Computed values

Within r2SCAN, an O atom (bonded to 2 In and 1 Ga; 3.82 Å from the defect) at interstitial H (charge -1; as a hydroxyl; nearest metals Ga at 2.5 Å, In at 2.7 Å, Ga at 2.7 Å, Ga at 2.9 Å and Ga at 2.9 Å) in amorphous ternary oxide containing indium and gallium in a mole ratio of 1 to 5 (remark: not checked against measurements; a learned potential made the glass; metals trap two of the electrons, and in HSE06 such forms are almost never as stable as charge +1; without the cell's charged background, about 0.2 eV higher per unit of positive charge; with the core hole its sign may differ) is found to have an initial-state O 1s core-level shift (CLS) from the mean O binding energy in the defect-free film of -0.48 eV and an initial-state oxygen 1s core-electron binding energy minus that of the same atom without the defect of 0.06 eV.